Calculated properties

crystal  case  functional  remark  log10(k_rev/s⁻¹) with zero-point energy correction at 125 °C  log10(k_rev/s⁻¹) with zero-point energy correction at 400 °C
ordinary oxygen site in the vicinity of the interface of amorphous SiO2 on amorphous InGaZnO4  4.3 Å into the amorphous InGaZnO4 from interface 2, total charge +1, reaction: O-H → H on another O, sought towards the channel's middle  r2SCAN + transition-state theory with a kT/h prefactor  one path at one site in one model; the products have a lower arrangement; not checked against measurements  7.7  10.1